Computed values

When MgHfNbC in P2/m is calculated with optB88-vdW, the density of states within about 0.2 eV of the Fermi level is 0.671 states/eV per atom.
When AgRbBr3 in I4/m, #87 (+2% uniaxial strain along [100]) is calculated with r²SCAN, the density of states within about 0.2 eV of the Fermi level is 0.212 states/eV per atom.
We ran LDA on Ga2In3Sb4As in I-4m2, #119 (remark: doubtful: it includes the strain energy of another functional's geometry) and found that its energy of formation is -0.10 eV per atom.
When Al5W in R32, #155 (+1% biaxial strain in the (10-10) plane) is calculated with r2SCAN+SOC, the calculated band gap is 0.00 eV.